crystal	space group	system	theory	remark	density of states within about 0.4 eV of the Fermi energy [states/eV per atom]
YRhAu2	I-4m2	neutral Xe interstitial, 32-atom cell	TASK	doubtful: a label or description may not fit the structure that was computed	0.340
hexagonal ScPtSn	P-62m, No. 189	-	TM	-	0.347